DFT results

At the DFT-PBEsol level, tetragonal Zr4Ir in I4/m (compare: mixture) shows a PBEsol equilibrium volume of 20.03 A^3/atom and a PBEsol formation enthalpy ΔH_f at 0 K of -0.380 eV per atom.